Computed values

With WC, we obtain for La2Ni3PdAu3 [Cm] a DOS within ~0.4 eV of EF of 0.601 states/eV per atom.